## Sc5Ni2As in I4/mcm, #140
r2SCAN meta-GGA results
average partial charge on scandium by Bader partitioning: 1.33 e
average partial charge on nickel by Bader partitioning: -2.12 e
average partial charge on arsenic by Bader partitioning: -2.19 e